Simulation summary

When BaSrPd2P2 (space group P-3m1) is calculated with BEEF-vdW, the N(E) within ~0.4 eV of E$_{F}$ is 0.558 states/eV per atom.